Relaxed structures from a DFT study of the aqueous cleavage of the Si-H bond of SiH(SiH3)2-H (a cluster model of silicon) by HF; no further explicit waters

They can include metastable forms and fragments. Learned potentials proposed many of the starting structures.

The reactants' complex (1 F, 9 H and 3 Si atoms, singlet), relaxed in B3LYP-D4 in a continuum of water:
13
pbc="F F F"
Si 0.577 1.624 0.912
Si -0.759 0.009 -0.145
Si 0.129 -0.615 -2.226
H -2.149 0.514 -0.305
F -0.182 -2.181 3.258
H 0.016 1.995 2.237
H 0.657 2.845 0.068
H 1.951 1.091 1.108
H -0.83 -1.206 0.723
H -0.706 -1.662 -2.871
H 1.506 -1.147 -2.046
H 0.19 0.567 -3.124
H -0.399 -1.836 2.413

The products' complex (1 F, 9 H and 3 Si atoms, singlet), relaxed in B3LYP-D4 in a continuum of water:
13
pbc="F F F"
Si -1.914 0.757 -0.007
Si 0.263 0.516 -0.867
Si 1.896 0.139 0.786
H -0.389 -2.796 -0.547
F 0.643 1.937 -1.614
H -2.883 1.01 -1.106
H -1.944 1.904 0.938
H -2.304 -0.48 0.717
H 0.319 -0.515 -1.934
H 1.918 1.288 1.727
H 1.562 -1.098 1.537
H 3.241 -0.009 0.17
H -0.409 -2.652 0.2
